DFT results

DFT-r2SCAN predicts that Mg$_2$CdHg$_5$Se$_2$Te$_6$ in P1 has a ΔH$_{mix}$ relative to MgCd$_3$SeTe$_3$ (Cm) and MgHg$_3$SeTe$_3$ (Cm) of -1.360 meV/atom.

DFT-HSE06 predicts that MgCd2HgSeTe3 in P1 (remark: doubtful: it includes the strain energy of another functional's geometry) has a ΔH$_{mix}$ relative to MgCd$_3$SeTe$_3$ (Cm) and MgHg$_3$SeTe$_3$ (Cm) of -1.733 meV/atom.

DFT-HSE06 gives Mg$_2$Cd$_3$Hg$_3$Se$_2$Te$_6$ in P1 (remark: doubtful: it includes the strain energy of another functional's geometry) a ΔH$_{mix}$ relative to MgCd$_3$SeTe$_3$ (Cm) and MgHg$_3$SeTe$_3$ (Cm) of 1.115 meV/atom.